{"formula": "ordered BaSn₀.₂₅Si₀.₅Ge₂.₂₅", "sg": "Cm", "xc": "PET-MAD-S 1.6 (machine-learned potential)", "cell volume per atom [A^3/atom]": 25.7}
{"formula": "BaRh₂In", "sg": "R3̄m", "case": "(112̄0) face, 6.9 Å film", "xc": "SevenNet-0 (machine-learned potential)", "specific surface energy [J/m^2]": 0.88}
{"formula": "V₃Ta₂NbC₆", "sg": "P4mm", "case": "neutral vacant vanadium site (Va_{V}) (site 3 of 3), 48-atom cell, from the pure elements", "xc": "HSE06 hybrid DFT", "remark": "doubtful: it includes the strain energy of another functional's geometry", "formation energy [eV]": 4.50}
{"formula": "Sn2SiGe2", "sg": "P1", "case": "neutral Si vacancy (next to 3 Ge and 1 Sn), 30-atom cell", "xc": "HSE06 hybrid DFT", "D(E) averaged from about 0.4 eV below to about 0.4 eV above EF [states/eV per atom]": 0.137}
{"formula": "CrRh3", "sg": "P-6m2", "case": "(11-20) surface, 6.6 Å film", "xc": "r2SCAN+rVV10", "remark": "doubtful: it includes the strain energy of another functional's geometry", "specific surface energy [J/m^2]": 2.94}
{"formula": "D022 TaPd₃", "xc": "HSE12s", "D(E) averaged from about 0.4 eV below to about 0.4 eV above EF [states/eV per atom]": 0.289}
{"formula": "MoCu₄Ni₃", "sg": "Pmm2", "xc": "r2SCAN meta-GGA", "mass density [g/cm3]": 9.347, "mean nearest-neighbour distance [angstrom]": 2.454, "a [angstrom]": 2.505, "cell parameter along the b axis [angstrom]": 8.264, "lattice constant c [angstrom]": 4.516, "average bond length from Cu to its 12 closest atoms [angstrom]": 2.553}
{"formula": "double perovskite Sr₂CeIrO₆", "xc": "DFT (PBEsol)", "remark": "doubtful: differences from other cells or methods may come from unequal k-meshes, smearings or other settings", "highest spin moment of any atom [Bohr magnetons]": 0.322}
{"formula": "RuFeIrSi", "sg": "F4̄3m", "case": "(110) face, 6.2 Å film", "xc": "r2SCAN+rVV10", "remark": "doubtful: it includes the strain energy of another functional's geometry", "specific surface energy [J/m^2]": 2.41}
{"formula": "V2CS", "sg": "R-3m", "case": "Se substituting for S, 1 in 7", "xc": "r2SCAN+SOC", "substitutional energy [eV]": 0.82}
{"formula": "O1-NiO2", "sg": "P-3m1", "case": "Cu substituting for Ni, 1 in 9", "xc": "rVV10", "net spin magnetisation per cell [Bohr magnetons]": 0.923, "highest spin moment of any atom [Bohr magnetons]": 0.372}
{"formula": "Ca₂RuZn₆", "sg": "P3̄m1", "xc": "PET-OMAD-S (machine-learned potential)", "C44 [GPa]": 32.44, "Poisson's ratio (Voigt–Reuss–Hill average)": 0.349, "polycrystalline P-wave velocity [km s⁻¹]": 4.108, "transverse sound velocity vt of the polycrystalline aggregate [km s⁻¹]": 1.978, "ΘD (elastic) [K]": 255.1}
{"formula": "inverse perovskite La₃InO", "xc": "AM05", "D(E) averaged from about 0.4 eV below to about 0.4 eV above EF [states/eV per atom]": 0.720}
{"formula": "CoNiSi", "sg": "Pnma", "case": "(001) surface, 7.0 Å film", "xc": "DFT (PBEsol)", "mean nearest-neighbour distance [angstrom]": 2.262, "slab thickness d between the centres of the outermost atoms [angstrom]": 5.819, "closest atom–atom distance [angstrom]": 2.190}
{"formula": "Ti2NbSn", "sg": "P4/mmm", "xc": "rVV10", "D(E) averaged from about 0.4 eV below to about 0.4 eV above EF [states/eV per atom]": 0.904}
{"formula": "TaMoSi", "sg": "Pnma", "case": "(100) face, 13.6 Å film", "xc": "DFT (PBEsol)", "D(E) averaged from about 0.2 eV below to about 0.2 eV above EF [states/eV per atom]": 0.731}
{"formula": "GdRu₂B₂", "sg": "Fddd", "case": "(010) face, 4.4 Å film", "xc": "optPBE-vdW", "vacuum work function [eV]": 4.14}
{"formula": "Mn", "sg": "P63/mmc", "case": "(0001) surface, 9.9 Å film", "xc": "vdW-DF3-opt1", "D(E) averaged from about 0.2 eV below to about 0.2 eV above EF [states/eV per atom]": 1.156}
{"formula": "ordered Ni₂BiSbAs₀.₅P₁.₅", "sg": "P1", "xc": "HSE06 hybrid DFT", "calculated energy band gap [eV]": 0.00}
{"formula": "Bi₃SbSeTe₅", "sg": "R3m", "case": "substitutional S impurity at the Se site (S_{Se}), 1 in 4", "xc": "r2SCAN+rVV10", "remark": "doubtful: it includes the strain energy of another functional's geometry", "substitutional energy [eV]": 0.04}
{"formula": "Au₃AgIn₅", "sg": "I4̄m2", "xc": "DFT (PBEsol)", "C33 [GPa]": 101.7, "C44 [GPa]": 11.64, "Poisson's ratio (Voigt–Reuss–Hill average)": 0.410, "polycrystalline P-wave velocity [km s⁻¹]": 3.078, "transverse sound velocity vt of the polycrystalline aggregate [km s⁻¹]": 1.205, "ΘD (elastic) [K]": 143.7}
{"formula": "RuCoCu₂", "sg": "P4/mmm", "case": "(110) face, 5.3 Å film", "xc": "DFT (PBEsol)", "vacuum work function [eV]": 4.80}
{"formula": "Sr2SnO4", "sg": "Cmce", "case": "Bi substituting for Sn, 1 in 4", "xc": "r2SCAN meta-GGA", "a [angstrom]": 5.807, "cell parameter along the b axis [angstrom]": 12.60, "lattice constant c [angstrom]": 5.907, "avg. dopant–NN distance (6 neighbors) [angstrom]": 2.196, "per-atom volume change ΔV/V0 [%]": 3.822}
{"formula": "FeRh₃Al₂", "sg": "P4/mmm", "case": "(101) face, 11.2 Å film", "xc": "MACE-MPA-0 (machine-learned potential)", "specific surface energy [J/m^2]": 2.38}
{"formula": "AgPbAsS3", "sg": "P21/c", "case": "(001) surface, 3.6 Å film", "xc": "HSE06 hybrid DFT", "mean nearest-neighbour distance [angstrom]": 2.389, "slab thickness d between the centres of the outermost atoms [angstrom]": 2.039, "closest atom–atom distance [angstrom]": 2.268}
{"formula": "Sc₂VAsO₈", "sg": "I4̄m2", "xc": "HSE06 hybrid DFT", "heat of formation [eV atom⁻¹]": -2.73}
{"formula": "WNiSi", "sg": "Pnma", "case": "(001) face, 3.5 Å film", "xc": "r2SCAN meta-GGA", "vacuum work function [eV]": 4.29}
{"formula": "Co₃Al₄", "sg": "R3m", "xc": "HISS", "magnetic moment per atom [μ_B/atom]": 0.74}
{"formula": "CoC₄N₂H₄Cl₂", "sg": "Cmmm", "case": "two-dimensional crystal, 1 layer", "xc": "r2SCAN+rVV10", "magnetic moment per atom [μ_B/atom]": 0.23}
{"formula": "ordered Ba₀.₅Sr₀.₅AgP", "sg": "P3̄m1", "case": "substitutional Te impurity at the P site (Te_{P}), 1 in 8", "xc": "r2SCAN+rVV10", "calculated widest band gap in the vicinity of the Fermi level [eV]": 0.398, "calculated highest occupied to lowest unoccupied eigenvalue gap [eV]": 0.000}
{"formula": "TiAlN₂", "sg": "I4̄2d", "case": "neutral Ti-on-Al antisite defect (Ti_{Al}), 32-atom cell", "xc": "DFT-LDA", "D(E) averaged from about 0.4 eV below to about 0.4 eV above EF [states/eV per atom]": 0.465}
{"formula": "manganese disulfide (MnS₂)", "sg": "P3̄m1", "case": "two-dimensional crystal, 2 layers", "xc": "DFT-LDA", "magnetic moment per atom [μ_B/atom]": 0.79}